Simulation summary

r2SCAN+U and HSE06 run on Na14Mn2O9 (P-3) finished: static dielectric constant = 6.5
r2SCAN and HSE06 run on Gd(SO4)(OH) (P21/c) finished: static dielectric constant = 10.0
r²SCAN run on Ca2ZnWN4 (Pmn21) finished: static dielectric constant = 11.8
r²SCAN run on MgH4C4O6 (I222) finished: static dielectric constant = 4.4
r²SCAN run on TlPO3 (P21/c) finished: static dielectric constant = 14.2
r2SCAN and r2SCAN+rVV10 run on AgCd2GaSe2S2 (Cm) finished: static dielectric constant = 10.8
r2SCAN and r2SCAN+rVV10 run on Ba4SrTe5 (I4/mmm) finished: static dielectric constant = 11.2
r²SCAN run on AgHg2BS4 (Pmn21) finished: static dielectric constant = 18.2
r2SCAN and r2SCAN+rVV10 run on Sr(OH)2·H2O (Pmc21) finished: static dielectric constant = 7.0
r²SCAN run on tetragonal In2S3 finished: static dielectric constant = 12.6 [observed: static permittivity = 13.5 (β, 300 K, n-type)]
r2SCAN and r2SCAN+rVV10 run on CsDyZnSe3 (Cmcm) finished: static dielectric constant = 10.5
r2SCAN+U and HSE06 run on monoclinic KCrF3 finished: static dielectric constant = 7.0
r2SCAN and r2SCAN+rVV10 run on TlHgCl3 (Pnma) finished: static dielectric constant = 16.7
r²SCAN run on Zn5Se4S (R3m) finished: static dielectric constant = 9.3
r2SCAN+U and PBEsol+U run on Ba3CoMn2O9 (C2/m) finished: static dielectric constant = 21.0
r2SCAN+U and HSE06 run on V2O3 (C2/c) finished: static dielectric constant = 14.3